Calculated properties

According to MACE-MPA-0 (machine-learned potential), Ru5Cu (No. 187) has an arithmetic mean of the Voigt and Reuss shear moduli of 146.9 GPa, a Young's modulus (Voigt–Reuss–Hill average) of 374.8 GPa, a stiffness matrix element C11 of 529.8 GPa, a stiffness matrix element C12 of 175.3 GPa, a stiffness matrix element C13 of 161.1 GPa and a stiffness matrix element C33 of 458.9 GPa.
According to DFT-r2SCAN, ScZr3Al2 (No. 115) has a ρ × λ parallel to the c axis of 27.64 10⁻¹⁶ Ω m².
According to DFT-PBEsol, ZnPbF6 (No. 148) (ε = +3% along [1-100], all other strain components zero) has an E_strain of 1.550 meV/atom and a σ (uniaxial, tension positive) of 1.145 GPa.
According to rev-vdW-DF2, L10 TaIr has a D(E) averaged from about 0.2 eV below to about 0.2 eV above E_F of 0.729 states/eV per atom and an average electron speed at the Fermi level of 6.463 10⁵ m/s.